DFT results

With r2SCAN+D3(BJ), we obtain for a two-dimensional (2D) nanosheet of titanium monotelluride (P4/nmm, #129) (2 layers thick) an average nearest-neighbour interatomic distance of 2.810 Å, a thickness excluding van der Waals radii of 11.23 Å and a mean interlayer distance of 7.130 Å.

Calculations on Y2Ni3 (Cmce, #64) with HSE12s yield an electronic DOS in a window of about ±0.2 eV centered on the Fermi energy of 0.503 states/eV per atom.

With DFT-r2SCAN, we obtain for Al substituting for Ge (site 3 of 3) in Sr2Pt3AgGe4 (C222) (1 in 12) a lattice parameter a of 6.283 Å, a unit-cell parameter b of 6.304 Å, a c of 10.14 Å, an average of the 5 shortest interatomic distances from the doping site of 2.563 Å and a ΔV_atom/V_atom of 0.098 %.

Calculations on the (11-20) surface of FeIr2Pd (R-3m) (6.7 Å film) with DFT-PBEsol yield a specific surface energy of 2.8 J m⁻².